Simulation summary

Formula & Method & Remark & Result & lab value \\
\hline
orthorhombic Ca$_3$AsN(110) on top of hexagonal MoSe$_2$(0001) & r²SCAN+rVV10 with HSE06 band edges & - & valence band discontinuity ΔE$_v$ (positive if higher in Ca$_3$AsN) 1.03 eV; conduction band discontinuity ΔE$_c$ (positive if higher in Ca$_3$AsN) 1.26 eV & - \\
hexagonal CdS(10-10) on top of cubic PbS(100), lattice match 3 & r²SCAN+rVV10 with HSE06 band edges & - & valence band discontinuity ΔE$_v$ (positive if higher in CdS) -1.45 eV; conduction band discontinuity ΔE$_c$ (positive if higher in CdS) 0.301 eV & - \\
orthorhombic PbZrO$_3$(100) on top of cubic RuSi(110) & r²SCAN+rVV10 with HSE06 band edges & - & valence band discontinuity ΔE$_v$ (positive if higher in PbZrO$_3$) -1.10 eV; conduction band discontinuity ΔE$_c$ (positive if higher in PbZrO$_3$) 1.74 eV & - \\
trigonal CaZn$_2$P$_2$(0001) on top of cubic GaP(111)B & r²SCAN+rVV10 with HSE06 band edges & - & valence band discontinuity ΔE$_v$ (positive if higher in CaZn$_2$P$_2$) 0.679 eV; conduction band discontinuity ΔE$_c$ (positive if higher in CaZn$_2$P$_2$) -0.0367 eV & - \\
Fm-3m MgS(100) on I-42d SiO2(100) & r²SCAN+rVV10 with HSE06 band edges & - & valence band discontinuity ΔE$_v$ (positive if higher in MgS) 3.02 eV; conduction band discontinuity ΔE$_c$ (positive if higher in MgS) -0.973 eV & - \\
cubic GaP(110) on top of orthorhombic Au$_2$O$_3$(010) & r²SCAN+rVV10 with HSE06 band edges & - & valence band discontinuity ΔE$_v$ (positive if higher in GaP) 1.24 eV; conduction band discontinuity ΔE$_c$ (positive if higher in GaP) 0.953 eV & - \\
hexagonal Al$_5$C$_3$N(0001) on top of hexagonal ZnO(0001)B, lattice match 2 & r²SCAN+rVV10 with HSE06 band edges & - & valence band discontinuity ΔE$_v$ (positive if higher in Al$_5$C$_3$N) 1.36 eV; conduction band discontinuity ΔE$_c$ (positive if higher in Al$_5$C$_3$N) 1.14 eV & - \\
Ia-3 Pr2O3(100) on Pnma La2TiO5(010) & r²SCAN+rVV10 with HSE06 band edges & 4f levels left out & valence band discontinuity ΔE$_v$ (positive if higher in Pr$_2$O$_3$) -0.0486 eV; conduction band discontinuity ΔE$_c$ (positive if higher in Pr$_2$O$_3$) -0.0990 eV & - \\
tetragonal ZnP$_2$(001) on top of monoclinic BiVO$_4$(010) & r²SCAN+rVV10 with HSE06 band edges & - & valence band discontinuity ΔE$_v$ (positive if higher in ZnP$_2$) 1.91 eV; conduction band discontinuity ΔE$_c$ (positive if higher in ZnP$_2$) 0.900 eV & - \\
tetragonal ZnSiAs$_2$(101) on top of hexagonal GdInO$_3$(11-20) & r²SCAN+rVV10 with HSE06 band edges & 4f levels left out & valence band discontinuity ΔE$_v$ (positive if higher in ZnSiAs$_2$) 1.86 eV; conduction band discontinuity ΔE$_c$ (positive if higher in ZnSiAs$_2$) 0.0172 eV & - \\
orthorhombic CsPbBr$_3$(010) on top of cubic BaO(100) & r²SCAN+rVV10 with HSE06 band edges & - & valence band discontinuity ΔE$_v$ (positive if higher in CsPbBr$_3$) 0.154 eV; conduction band discontinuity ΔE$_c$ (positive if higher in CsPbBr$_3$) -1.41 eV & - \\
cubic CdTe(100) on top of TiO$_2$(100) (P4$_2$/mnm), lattice match 2 & r²SCAN+rVV10 with HSE06 band edges & - & valence band discontinuity ΔE$_v$ (positive if higher in CdTe) 2.98 eV; conduction band discontinuity ΔE$_c$ (positive if higher in CdTe) 0.893 eV & the interface of TiO2 with CdTe: conduction band offset 0.7 eV (CdTe's edge is the higher, from measured band energies plus literature band gaps, XPS and UPS) \\
C2/m As2Te3(100) on R-3m NaRhO2(0001) & r²SCAN+rVV10 with HSE06 band edges & - & valence band discontinuity ΔE$_v$ (positive if higher in As$_2$Te$_3$) 0.563 eV; conduction band discontinuity ΔE$_c$ (positive if higher in As$_2$Te$_3$) -2.02 eV & - \\
cubic MgAl$_2$O$_4$(110) on top of orthorhombic Sr$_2$Ta$_2$O$_7$(010) & r²SCAN+rVV10 with HSE06 band edges & - & valence band discontinuity ΔE$_v$ (positive if higher in MgAl$_2$O$_4$) 0.613 eV; conduction band discontinuity ΔE$_c$ (positive if higher in MgAl$_2$O$_4$) 3.53 eV & - \\
hexagonal BaAgP(10-10) on top of TiO$_2$(100) (P4$_2$/mnm) & r²SCAN+rVV10 with HSE06 band edges & - & valence band discontinuity ΔE$_v$ (positive if higher in BaAgP) 3.12 eV; conduction band discontinuity ΔE$_c$ (positive if higher in BaAgP) 0.478 eV & - \\
trigonal BaMg$_2$Sb$_2$(0001) on top of rhombohedral Al$_2$O$_3$(0001) & r²SCAN+rVV10 with HSE06 band edges & - & valence band discontinuity ΔE$_v$ (positive if higher in BaMg$_2$Sb$_2$) 4.31 eV; conduction band discontinuity ΔE$_c$ (positive if higher in BaMg$_2$Sb$_2$) -2.72 eV & - \\